Computed values

According to optB86b-vdW, a bilayer of α-In2Se3-type Al2Se3 (fourfold side down) in AbBcA CbBaC stacking (sites lettered from the bottom, anions in capitals) (remark: not checked against measurements; rough, as the gap is nearly or fully closed; sensitive to the choice of valence shells) has an energy relative to AbBcA BaAcB stacking of 1.91 meV per unit cell and an interlayer spacing between the facing atomic planes of 3.266 Å.